Computed values

Calculations on Sr3(BO3)2 [R-3c] with an optimally tuned hybrid (PBE-based, with a spin-orbit correction) yield a calculated difference between the minimum direct gap and the fundamental gap with the optimally tuned hybrid functional of 0.03 eV. With an optimally tuned hybrid (PBE-based, with a spin-orbit correction), we obtain for Cu3PSe3S [Cm] a calculated difference between the minimum direct gap and the fundamental gap with the optimally tuned hybrid functional of 0.11 eV.